Calculated properties

Within hybrid DFT (HSE06), an isolated sheet of V<sub>2</sub>O<sub>5</sub> (+1.5% uniaxial strain along a shortest lattice vector) is found to have a VBM depth below vacuum of 9.86 eV. A sheet of GaSe (+1.5% uniaxial strain along a shortest lattice vector, other dimensions held) was studied in HSE06@PBE, where its VBM depth below vacuum equals 6.20 eV. A sheet of SnSb2S2Te2 (+0.5% biaxial strain in its plane) was studied in r²SCAN+rVV10 (remark: doubtful), where its VBM depth below vacuum equals 4.65 eV. An isolated sheet of WRe<sub>2</sub>S<sub>3</sub>Se<sub>3</sub> (+2% biaxial strain in its plane) was studied in HSE06@PBE (remark: doubtful), where its VBM depth below vacuum equals 4.95 eV. A sheet of GaTeCl was studied in PW91, where its VBM depth below vacuum equals 6.63 eV. An isolated sheet of BiAsSe<sub>2</sub>Te was studied in HSE06@PBE, where its VBM depth below vacuum equals 5.90 eV. Within DFT-PBEsol, an isolated sheet of ordered GaSe<sub>0.5</sub>S<sub>0.5</sub> (remark: doubtful) is found to have a VBM depth below vacuum of 6.12 eV. Within DFT (r2SCAN), an isolated sheet of ScInNb<sub>2</sub>S<sub>4</sub>Se<sub>4</sub> (+1% biaxial strain in its plane) (remark: doubtful) is found to have a VBM depth below vacuum of 5.73 eV.